Simulation summary

SrHgBi [P6_3mc] by TASK → density of states within about 0.4 eV of the Fermi energy 0.419 states/eV per atom